DFT results

With r²SCANh, we obtain for ZrBe8Sn7As12P4 (P1) a formation energy of -0.29 eV per atom.

Calculations on Cu2CdSnSe3S (Cm) with r²SCAN+rVV10 yield a formation energy of -0.46 eV per atom.